First-principles data

Ru<sub>2</sub>Pt (No. 71) by r²SCAN+D3(BJ)-ATM → DOS within ~0.2 eV of E<sub>F</sub> 0.804 states/eV per atom, mean Fermi velocity ⟨v<sub>F</sub>⟩ 4.903 10⁵ m/s
Hf2SiSn (P21/m), (010) surface, 5.9 Å film by DFT-PBE → DOS within ~0.2 eV of E<sub>F</sub> 0.430 states/eV per atom
Hf<sub>2</sub>TaC<sub>3</sub> (No. 71), (0 0 1) slab, d<sub>slab</sub> = 14.5 Å by rev-vdW-DF2 → DOS within ~0.2 eV of E<sub>F</sub> 0.327 states/eV per atom
RhCuAl<sub>2</sub> (No. 12), (0 1 0) slab, d<sub>slab</sub> = 5.7 Å by DFT-PBEsol → DOS within ~0.2 eV of E<sub>F</sub> 0.554 states/eV per atom
titanium(III) nitride, (1 1 0) slab, d<sub>slab</sub> = 4.5 Å by DFT-PBEsol → DOS within ~0.2 eV of E<sub>F</sub> 0.562 states/eV per atom
MgAg3, (100) film, about 8 Å thick, with Cd for the outermost Mg by DFT-PBEsol (remark: doubtful) → DOS within ~0.2 eV of E<sub>F</sub> 0.320 states/eV per atom
RuIrNiCu (Pmm2), (110) surface, 6.5 Å film by DFT (LDA) → DOS within ~0.2 eV of E<sub>F</sub> 1.250 states/eV per atom
MnP-type molybdenum monoarsenide, (1 0 0) slab, d<sub>slab</sub> = 12.1 Å by DFT-PBE → DOS within ~0.2 eV of E<sub>F</sub> 0.778 states/eV per atom
Te (Cmmm), (100) surface, 9.0 Å film by optB88-vdW (remark: doubtful) → DOS within ~0.2 eV of E<sub>F</sub> 0.768 states/eV per atom
B19 TiPt (Pmma), (001) surface, 19.3 Å film by DFT-PBEsol → DOS within ~0.2 eV of E<sub>F</sub> 1.004 states/eV per atom
W (Im-3m), (111) surface, 5.5 Å film by DFT-PBE → DOS within ~0.2 eV of E<sub>F</sub> 0.818 states/eV per atom
IrCu<sub>2</sub>Al<sub>3</sub> (No. 65) by DFT-r2SCAN → DOS within ~0.2 eV of E<sub>F</sub> 0.228 states/eV per atom
CoNiSi2 (P4/mmm), (110) surface, 9.8 Å film by DFT-PBEsol → DOS within ~0.2 eV of E<sub>F</sub> 0.570 states/eV per atom
ordered W<sub>0.5</sub>Mo<sub>0.5</sub>O<sub>2</sub> (No. 65), (0 1 0) slab, d<sub>slab</sub> = 7.0 Å by DFT-PBEsol → DOS within ~0.2 eV of E<sub>F</sub> 0.412 states/eV per atom
Ag<sub>2</sub>CoSn (No. 216) by DFT-PBEsol → DOS within ~0.2 eV of E<sub>F</sub> 0.717 states/eV per atom, mean Fermi velocity ⟨v<sub>F</sub>⟩ 4.293 10⁵ m/s, spin polarization P close to the Fermi level -41.16 %, largest local spin magnetic moment μ<sub>spin</sub> 0.899 μ_B
Nb3Cl8 (P-3m1), sheet, 1 layer by DFT (LDA) → DOS within ~0.2 eV of E<sub>F</sub> 0.478 states/eV per atom